* Mn12O7F17 [P1, #1]: r²SCAN+U B/G 2.66, longitudinal speed of sound 5.97 km s⁻¹, shear wave velocity 2.99 km s⁻¹, average sound velocity 3.36 km s⁻¹, Debye temperature TD 441 K, lower limit of lattice thermal conductivity 1.3 W/m-K
* La3Ga4 [Immm, #71]: r2SCAN meta-GGA (remark: metallic, and in good metals electrons carry most of the heat) B/G 1.64, longitudinal speed of sound 4.02 km s⁻¹, shear wave velocity 2.33 km s⁻¹, average sound velocity 2.59 km s⁻¹, Debye temperature TD 259 K, lower limit of lattice thermal conductivity 0.55 W/m-K
* CrFe3Sb4 [P-3m1]: r2SCAN meta-GGA (remark: metallic, and in good metals electrons carry most of the heat) B/G 1.60, longitudinal speed of sound 4.29 km s⁻¹, shear wave velocity 2.51 km s⁻¹, average sound velocity 2.78 km s⁻¹, Debye temperature TD 309 K, lower limit of lattice thermal conductivity 0.72 W/m-K
* LaY3Mn4Si4 [P4mm, #99]: r2SCAN meta-GGA (remark: metallic, and in good metals electrons carry most of the heat) B/G 1.35, longitudinal speed of sound 5.55 km s⁻¹, shear wave velocity 3.39 km s⁻¹, average sound velocity 3.74 km s⁻¹, Debye temperature TD 410 K, lower limit of lattice thermal conductivity 0.93 W/m-K
* C6H6BrClKNO3S [P2_1/c, #14]: r²SCAN+rVV10 B/G 2.43, longitudinal speed of sound 3.40 km s⁻¹, shear wave velocity 1.75 km s⁻¹, average sound velocity 1.96 km s⁻¹, Debye temperature TD 251 K, lower limit of lattice thermal conductivity 0.71 W/m-K
* Sc2Mg2Zn [I4/mmm, #139]: r2SCAN meta-GGA (remark: metallic, and in good metals electrons carry most of the heat) B/G 1.74, longitudinal speed of sound 5.56 km s⁻¹, shear wave velocity 3.17 km s⁻¹, average sound velocity 3.53 km s⁻¹, Debye temperature TD 379 K, lower limit of lattice thermal conductivity 0.86 W/m-K
* ZrMnRuRh [F-43m]: r2SCAN meta-GGA (remark: metallic, and in good metals electrons carry most of the heat) B/G 2.55, longitudinal speed of sound 5.49 km s⁻¹, shear wave velocity 2.79 km s⁻¹, average sound velocity 3.12 km s⁻¹, Debye temperature TD 371 K, lower limit of lattice thermal conductivity 0.98 W/m-K
* Y(CN2)F [Cmcm]: r2SCAN meta-GGA B/G 1.68, longitudinal speed of sound 6.24 km s⁻¹, shear wave velocity 3.60 km s⁻¹, average sound velocity 3.99 km s⁻¹, Debye temperature TD 523 K, lower limit of lattice thermal conductivity 1.4 W/m-K
* Sm(NH2SO3)3·2H2O [P-1, #2]: r²SCAN+rVV10 B/G 1.72, longitudinal speed of sound 4.36 km s⁻¹, shear wave velocity 2.50 km s⁻¹, average sound velocity 2.77 km s⁻¹, Debye temperature TD 385 K, lower limit of lattice thermal conductivity 1.1 W/m-K
* LaAu2In [P6_3/mmc, #194]: r2SCAN meta-GGA (remark: metallic, and in good metals electrons carry most of the heat) B/G 3.12, longitudinal speed of sound 3.31 km s⁻¹, shear wave velocity 1.57 km s⁻¹, average sound velocity 1.76 km s⁻¹, Debye temperature TD 183 K, lower limit of lattice thermal conductivity 0.43 W/m-K
* KSmP2S7 [P2_1/c, #14]: r2SCAN meta-GGA B/G 1.92, longitudinal speed of sound 3.67 km s⁻¹, shear wave velocity 2.04 km s⁻¹, average sound velocity 2.27 km s⁻¹, Debye temperature TD 232 K, lower limit of lattice thermal conductivity 0.51 W/m-K
* Sr2RhCuAl4 [Amm2, #38]: r2SCAN meta-GGA (remark: metallic, and in good metals electrons carry most of the heat) B/G 1.47, longitudinal speed of sound 5.03 km s⁻¹, shear wave velocity 3.00 km s⁻¹, average sound velocity 3.32 km s⁻¹, Debye temperature TD 354 K, lower limit of lattice thermal conductivity 0.79 W/m-K
* PtGaSn [F-43m, #216]: r2SCAN meta-GGA (remark: metallic, and in good metals electrons carry most of the heat) B/G 4.18, longitudinal speed of sound 3.83 km s⁻¹, shear wave velocity 1.63 km s⁻¹, average sound velocity 1.84 km s⁻¹, Debye temperature TD 202 K, lower limit of lattice thermal conductivity 0.54 W/m-K
* FeCoAlB2 [Amm2, #38]: r2SCAN meta-GGA (remark: metallic, and in good metals electrons carry most of the heat) B/G 1.62, longitudinal speed of sound 8.10 km s⁻¹, shear wave velocity 4.72 km s⁻¹, average sound velocity 5.23 km s⁻¹, Debye temperature TD 750 K, lower limit of lattice thermal conductivity 2.3 W/m-K
* Ti13Rh8Al9 [R3m]: r2SCAN meta-GGA (remark: metallic, and in good metals electrons carry most of the heat) B/G 1.72, longitudinal speed of sound 6.83 km s⁻¹, shear wave velocity 3.91 km s⁻¹, average sound velocity 4.35 km s⁻¹, Debye temperature TD 520 K, lower limit of lattice thermal conductivity 1.3 W/m-K
* Sc8Co2Ru [C2/m]: r2SCAN meta-GGA (remark: metallic, and in good metals electrons carry most of the heat) B/G 3.16, longitudinal speed of sound 5.20 km s⁻¹, shear wave velocity 2.45 km s⁻¹, average sound velocity 2.76 km s⁻¹, Debye temperature TD 306 K, lower limit of lattice thermal conductivity 0.78 W/m-K
* Mn3FeAsP3 [Pm]: r2SCAN meta-GGA (remark: metallic, and in good metals electrons carry most of the heat) B/G 0.94, longitudinal speed of sound 6.00 km s⁻¹, shear wave velocity 3.98 km s⁻¹, average sound velocity 4.36 km s⁻¹, Debye temperature TD 553 K, lower limit of lattice thermal conductivity 1.4 W/m-K
* Pd9AuBi2 [P4/mmm, #123]: r2SCAN meta-GGA (remark: metallic, and in good metals electrons carry most of the heat) B/G 3.78, longitudinal speed of sound 3.96 km s⁻¹, shear wave velocity 1.75 km s⁻¹, average sound velocity 1.98 km s⁻¹, Debye temperature TD 231 K, lower limit of lattice thermal conductivity 0.64 W/m-K
* Sc4CP2 [Pbam]: r2SCAN meta-GGA (remark: metallic, and in good metals electrons carry most of the heat) B/G 1.59, longitudinal speed of sound 7.61 km s⁻¹, shear wave velocity 4.46 km s⁻¹, average sound velocity 4.94 km s⁻¹, Debye temperature TD 562 K, lower limit of lattice thermal conductivity 1.3 W/m-K
* Ti5GaSn2 [I4/mcm, #140]: r2SCAN meta-GGA (remark: metallic, and in good metals electrons carry most of the heat) B/G 1.88, longitudinal speed of sound 5.54 km s⁻¹, shear wave velocity 3.09 km s⁻¹, average sound velocity 3.44 km s⁻¹, Debye temperature TD 392 K, lower limit of lattice thermal conductivity 0.95 W/m-K
* SrAu4Al2 [I4/mmm, #139]: r2SCAN meta-GGA (remark: metallic, and in good metals electrons carry most of the heat) B/G 3.72, longitudinal speed of sound 3.52 km s⁻¹, shear wave velocity 1.57 km s⁻¹, average sound velocity 1.77 km s⁻¹, Debye temperature TD 197 K, lower limit of lattice thermal conductivity 0.52 W/m-K
* CaNiAs [I4_1md, #109]: r2SCAN meta-GGA (remark: metallic, and in good metals electrons carry most of the heat) B/G 1.99, longitudinal speed of sound 5.33 km s⁻¹, shear wave velocity 2.92 km s⁻¹, average sound velocity 3.26 km s⁻¹, Debye temperature TD 364 K, lower limit of lattice thermal conductivity 0.87 W/m-K
* Sr3InTi2O9 [P-3m1, #164]: r2SCAN meta-GGA (remark: metallic, and in good metals electrons carry most of the heat) B/G 2.01, longitudinal speed of sound 7.01 km s⁻¹, shear wave velocity 3.84 km s⁻¹, average sound velocity 4.28 km s⁻¹, Debye temperature TD 544 K, lower limit of lattice thermal conductivity 1.5 W/m-K
* DySBr [Pmmn, #59]: r²SCAN+rVV10 B/G 1.48, longitudinal speed of sound 3.10 km s⁻¹, shear wave velocity 1.85 km s⁻¹, average sound velocity 2.04 km s⁻¹, Debye temperature TD 198 K, lower limit of lattice thermal conductivity 0.40 W/m-K
* SrAg2SnS4 [I222]: r2SCAN meta-GGA B/G 2.73, longitudinal speed of sound 3.61 km s⁻¹, shear wave velocity 1.79 km s⁻¹, average sound velocity 2.01 km s⁻¹, Debye temperature TD 207 K, lower limit of lattice thermal conductivity 0.48 W/m-K
* Sm(SeO3)Cl [Pnma, #62]: r2SCAN meta-GGA B/G 2.11, longitudinal speed of sound 3.82 km s⁻¹, shear wave velocity 2.06 km s⁻¹, average sound velocity 2.30 km s⁻¹, Debye temperature TD 254 K, lower limit of lattice thermal conductivity 0.61 W/m-K
* Pt6In2BP [I4mm, #107]: r2SCAN meta-GGA (remark: metallic, and in good metals electrons carry most of the heat) B/G 3.16, longitudinal speed of sound 3.67 km s⁻¹, shear wave velocity 1.73 km s⁻¹, average sound velocity 1.95 km s⁻¹, Debye temperature TD 225 K, lower limit of lattice thermal conductivity 0.60 W/m-K
* TaNb14Ru [P4/mmm, #123]: r2SCAN meta-GGA (remark: metallic, and in good metals electrons carry most of the heat) B/G 5.25, longitudinal speed of sound 4.99 km s⁻¹, shear wave velocity 1.95 km s⁻¹, average sound velocity 2.20 km s⁻¹, Debye temperature TD 252 K, lower limit of lattice thermal conductivity 0.73 W/m-K
* BaMgIn2Ga [I-4m2, #119]: r2SCAN meta-GGA (remark: metallic, and in good metals electrons carry most of the heat) B/G 1.69, longitudinal speed of sound 3.62 km s⁻¹, shear wave velocity 2.08 km s⁻¹, average sound velocity 2.31 km s⁻¹, Debye temperature TD 227 K, lower limit of lattice thermal conductivity 0.47 W/m-K
* NiCu6Ga [I4/mmm, #139]: r2SCAN meta-GGA (remark: metallic, and in good metals electrons carry most of the heat) B/G 3.16, longitudinal speed of sound 5.07 km s⁻¹, shear wave velocity 2.39 km s⁻¹, average sound velocity 2.69 km s⁻¹, Debye temperature TD 354 K, lower limit of lattice thermal conductivity 1.1 W/m-K
* BaAs [P-62m, #189]: r²SCAN+rVV10 B/G 2.09, longitudinal speed of sound 3.55 km s⁻¹, shear wave velocity 1.92 km s⁻¹, average sound velocity 2.14 km s⁻¹, Debye temperature TD 193 K, lower limit of lattice thermal conductivity 0.38 W/m-K
* C9H10EuNO12 [P-1, #2]: r²SCAN+rVV10 B/G 2.19, longitudinal speed of sound 4.41 km s⁻¹, shear wave velocity 2.35 km s⁻¹, average sound velocity 2.63 km s⁻¹, Debye temperature TD 365 K, lower limit of lattice thermal conductivity 1.1 W/m-K